Simulation summary

1. Ti4N in Cmmm, (2 0 1) facet: PET-MAD, on structures that it relaxed and DFT didn't (remark: on (201), next to Ti) H2O dissociation final-state energy EFS (adjacent fragments, ML potential energies and geometries) -4.48 eV